DFT results

[r²SCAN+SOC] TiTaNb2C3 (11-20) surface (R3m), film thickness 7.8 Å (remark: doubtful: it includes the strain energy of another functional's geometry): surface energy = 3.4 J/m2